{"formula": "(001) P2Ru4Zn surface", "sg": "No. 139", "case": "slab: large", "xc": "r2SCAN", "H2O adsorption energy (r2SCAN) [eV]": -0.20, "NH3 adsorption energy (r2SCAN) [eV]": -0.48, "r2SCAN adsorption energy difference (H2O minus NH3) [eV]": 0.283}
{"formula": "(110) Ge2NiPd surface", "sg": "No. 26", "xc": "r2SCAN", "H2O adsorption energy (r2SCAN) [eV]": -0.33, "NH3 adsorption energy (r2SCAN) [eV]": -0.68, "r2SCAN adsorption energy difference (H2O minus NH3) [eV]": 0.354}
{"formula": "FeCo6Ga3", "sg": "P21/m", "case": "(10-2) surface", "xc": "r2SCAN", "H2O adsorption energy (r2SCAN) [eV]": -0.49, "NH3 adsorption energy (r2SCAN) [eV]": -0.80, "r2SCAN adsorption energy difference (H2O minus NH3) [eV]": 0.31}
{"formula": "(110) IrMoTa2 surface", "sg": "No. 225", "xc": "r2SCAN", "H2O adsorption energy (r2SCAN) [eV]": -0.98, "NH3 adsorption energy (r2SCAN) [eV]": -1.35, "r2SCAN adsorption energy difference (H2O minus NH3) [eV]": 0.365}